With rev-vdW-DF2, we obtain for TiI4 adsorbed on Al-terminated γ-TiAl(110) precovered with 19.0 Ti per nm² (1.37 nm² cell) (remark: the surface itself rearranges; the layer rearranges into a lower form than its reference; an adsorbed state may be short-lived; it may split as it lands) a shortest bond from adsorbate Ti to surface Ti of 2.59 Å, a shortest bond from adsorbate I to surface Ti of 2.88 Å and a longest Ti-I bond length within the adsorbate of 3.07 Å.